Computed values

Zr4AsP7 in Pm
functional: PBEsol
average distance from As to its 7 nearest neighbors: 2.660 Å
average distance from P to its 7 nearest neighbors: 2.680 Å